{"compound": "W2AlC", "space_group": "P63/mmc", "method": "DFT (r2SCAN)", "unit-cell parameter a [Å]": 2.982, "c [Å]": 13.68, "ρ_calc [g/cm3]": 12.83, "mean NN distance [Å]": 2.286, "min. Al–1NN distance [Å]": 2.775, "first-shell Al bond distance (max.) [Å]": 2.982}
{"compound": "Ag3TeO3F3", "space_group": "R3", "method": "DFT-PBEsol", "single-crystal elastic constant C44 [GPa]": 9.31, "Poisson's ratio (Hill)": 0.424, "polycrystalline longitudinal elastic wave velocity vl [km/s]": 2.981, "S-wave velocity of the polycrystalline material [km/s]": 1.081, "Debye temperature derived from elastic moduli [K]": 151.0}